Computed values

DFT-PBEsol run on Ti3W3C5 in #8 finished: lattice constant a = 5.256 Å, lattice constant b = 9.089 Å, lattice constant c = 5.282 Å, density = 10.54 g/cm³, mean distance to the nearest neighbour = 2.061 Å, β of the conventional cell = 109.4 °
SevenNet-l3i5 (machine-learned potential) run on HfRe2 in #194, +1.5% biaxial strain in the (0001) plane finished: lowest optical phonon at the zone centre (negative if imaginary) = 58.21 cm⁻¹